First-principles data

Calculations on beta-tin(II) sulfide with HSE06 with spin-orbit coupling yield a ΔE_valley (VBM, HSE06) of 0.000 meV.